* Si–H bond cleavage in SiH₂(OH)-H by HF in aqueous solution, 3 added explicit waters, c(etchant) = 1 mol/L, along the associative path: r²SCAN-D4/SMD//B3LYP-D4 (remark: this method missed its lab check; the change with temperature is unreliable) per-bond log10 TST rate (rate in s⁻¹) for 1 M etchant at T = 80 °C 4.9
* OH⁻-induced splitting of Si(OSiH₃)(OH)₂-OSiH₃ (SiO₂ model cluster) at its Si–O bond under aqueous conditions, 2 added explicit waters, c(etchant) = 1 mol/L, along the associative path: PBE0-D3(BJ)/SMD//B3LYP-D4 (remark: this method missed its lab check; the change with temperature is unreliable) per-bond log10 TST rate (rate in s⁻¹) for 1 M etchant at T = 80 °C 3.6